Simulation summary

r2SCAN meta-GGA gives SnNb12Ge3 (P-1) a net moment of 0.00 μB/atom.